DFT results

Compound & Space group & System & observed & Functional & Remark & Result \\
\hline
Pb3GeTe4 & I-43m, #217 & - & - & r2SCAN+rVV10 & - & V/N 34 Å³/atom \\
BeCr2S4 & Fd-3m & - & - & r2SCAN meta-GGA & - & K_0 100 GPa \\
LiBa3Nb2O11B2F & Amm2, #38 & - & - & r2SCAN meta-GGA & without LO-TO splitting & highest-frequency Γ mode without LO–TO splitting 1374 cm^-1 \\
SiTe2 & P21/c & temperature: 900, bands: hse06, carriers: electrons, doping: 19 & - & strained cells' levels (r2SCAN, without spin-orbit coupling) & - & electron DP constant 1.2 eV \\
PbAgLiTe2 & P3m1, #156 & gap: HSE06, wavelength: 365, period: 100, width: 30, height: 150 & - & r2SCAN with the gap of HSE06, with independent particles & - & n (film, λ = 365 nm) 3.56; Im(ñ) of the film at 365 nm 2.95 \\
YNa3Si6O15 & C2/m, #12 & - & - & r2SCAN meta-GGA & - & G-modulus 38 GPa; Young's modulus E 98 GPa \\
tangeite (CaCuVO5H) & - & - & density = 3.75 g/cm³ (tangeite, measured specific gravity) & r2SCAN meta-GGA & - & mass density 3.92 g/cm^3; energy relative to competing phases -16 meV per atom; E_coh 5.23 eV atom⁻¹ \\
LuS2 & C2/m, #12 & - & - & r2SCAN meta-GGA & - & mass density 5.62 g/cm^3; energy relative to competing phases 78 meV per atom; E_coh 5.27 eV atom⁻¹ \\